| Compound | Symmetry | System | Method | Remark | Equilibrium E_a for P-vacancy-assisted diffusion from the ground-state site, Mo-rich [eV] | P-rich equilibrium activation enthalpy of diffusion via V_P, with its most stable site as the zero of energy [eV] |
|---|---|---|---|---|---|---|
| molybdenum monophosphide | P-6m2, hexagonal | solute Rh atoms, rich limits set by the pure elements or spontaneous vacancies, ignoring other compounds | RPBE on r²SCAN geometries | the same calculation in r2SCAN missed its lab check; this route is in doubt | 3.94 | 7.71 |